PBEsol predicts that Ga₅ZnRu₄ (P4/mmm, #123) has a frequency of the lowest Γ-point optical mode (negative values denote imaginary frequencies) of 47.96 cm^-1.
rev-vdW-DF2 gives InSbSSe2 (P3m1) a frequency of the lowest Γ-point optical mode (negative values denote imaginary frequencies) of 39.37 cm^-1, a strong optical absorption onset E_onset at 10 μm⁻¹ of 1.501 eV, a reflectance (589 nm) of 43.91 %, a n at 589 nm of 3.938, an extinction coefficient at 589 nm of 1.924 and a n at 193 nm of 1.194.